DFT results

compound	symmetry	functional	magnetization M [μB/atom]
MoRe<sub>2</sub>B	Cmcm	GGA-PBEsol	0.00
Zr<sub>3</sub>Zn	Pm-3m	GGA-PBEsol	0.00
Zr<sub>2</sub>TiB<sub>6</sub>	Pbam	r2SCAN meta-GGA	0.00
Ca2Co11O22	P-1	r²SCAN+U	0.00